Computed values

Crystal; Case; Functional; Remark; Result
H-transfer step from adsorbed CH3CCHC(CH2)O to the Mo(110) surface, CH3CCHC(CH2)O* → CH2CCHC(CH2)O* + H*; -; RPBE//rev-vdW-DF2; -; Ea from the adsorbed reactant 0.56 eV
elementary step RuO(CHD)* → RuO* + CHD* over Ru(10-11); chd: 1,3-cyclohexadiene; r2SCAN+rVV10//rev-vdW-DF2; "the same calculation in rev-vdW-DF2 missed its lab check; the path may rise further; only an estimate, as no saddle converged"; Ea from the adsorbed reactant 1.13 eV
H-transfer step from adsorbed HCOOH to the Rh(211) surface, HCOOH* → COOH* + H*; -; rev-vdW-DF2; this method missed its lab check; "Ea from the adsorbed reactant 0.16 eV; transition-state energy relative to the gas-phase reactant -0.84 eV"